Simulation summary

## AgC2N3 (space group #152), (11-20) surface plane, outermost layer AgC2N4 (out of Ag3C2N4), subsurface 2 C, 2 N, Ag3C2N4 and 2 C, from the bulk band edges
r2SCAN+rVV10 results
electron affinity: 3.3 eV

## NpPt (space group #63), (110) surface plane, outermost layer Np, subsurface Pt
DFT-r2SCAN results
work function: 2.4 eV

## CuGeO3 (space group #148), neutral V(O), site 18f at 0.07 0.18 0.4, O-rich
DFT-r2SCAN results
unrelaxed formation energy: 4.13 eV
change of net moment: 0.0 μB

## Mn2N (space group Cmcm)
DFT-r2SCAN results
volume: 11 Å³/atom

## Ta2Pt3Se8 (space group #55), Ta(Pt), site 2a at 0 0 0
r2SCAN with HSE06 band edges results
unpaired electrons (charge +3): 0.00
unpaired electrons (charge +2): 1
unpaired electrons (charge +1): 0.00

## Cu2MgSnTe4 (space group I-4), F on Te's site, in the growth that favours it most
r2SCAN+rVV10 with HSE06 band edges results
remark: further charges may be stable
formation energy with Fermi level in mid gap: 2.31 eV

## α-SnO, V(O)-K(Sn) associate
DFT-HSE06 results
binding energy (positive if they attract) (K_Sn(-1) + v_O(+2) → K_Sn–v_O(+1)): 0.73 eV

## SrLa2RhO6 (space group P21/c), (001) surface, ending in O over O and SrRh and, on the other side, ending in O over 2 La
DFT-r2SCAN results
mean surface energy: 1.05 J/m²
mean tensile surface stress averaged over directions: 0.3 N/m